Calculated properties

- Cl2 Mg1 in P42/mnm, +2% biaxial strain in the (001) plane: PBEsol+D3 direction-averaged hole mass m_h (harmonic mean) 1.474 mₑ, strain energy E_s 3.538 meV per atom, mean in-plane stress (negative in compression) 1.385 GPa
- O2 Si1 in C2, -1.5% biaxial strain in the (001) plane: DFT-PBE (remark: doubtful) direction-averaged hole mass m_h (harmonic mean) 4.707 mₑ
- Al1 Ba1 Br2 Ga1 O3 in P-62c: DFT-PBEsol (remark: doubtful) direction-averaged hole mass m_h (harmonic mean) 0.751 mₑ
- Ge2 Hf1 O8 Zr1 in Pm: DFT-PBE direction-averaged hole mass m_h (harmonic mean) 2.886 mₑ
- HfZrO4 in Cmmm: DFT-PBE direction-averaged hole mass m_h (harmonic mean) 2.038 mₑ
- monoclinic Ag2CO3, +1.2% shear strain between [100] and [010]: PBE+D3 (remark: doubtful) direction-averaged hole mass m_h (harmonic mean) 1.144 mₑ
- O8 Si1 Ti1 Zr2 in Cmmm, -2% uniaxial strain along [100]: DFT-PBE (remark: doubtful) direction-averaged hole mass m_h (harmonic mean) 1.996 mₑ
- F2 Lu1 N2 Sb1 in P-4m2: PBE+rVV10L (remark: doubtful) direction-averaged hole mass m_h (harmonic mean) 2.348 mₑ
- Br3 Ca1 Cs1 in P63/mmc: DFT (LDA) direction-averaged hole mass m_h (harmonic mean) 0.885 mₑ
- Cd1 Ge2 Mg1 P4 in I-4, -1.2% biaxial strain in the (001) plane: DFT-PBEsol (remark: doubtful: the result may have an error that comes from the set-up or the analysis) direction-averaged hole mass m_h (harmonic mean) 0.280 mₑ
- Ge4 S1 Se7 in C2, +1.5% biaxial strain in the (010) plane: DFT-PBE (remark: doubtful) direction-averaged hole mass m_h (harmonic mean) 0.550 mₑ
- chalcopyrite CuAlSe2: DFT-PBEsol direction-averaged hole mass m_h (harmonic mean) 0.310 mₑ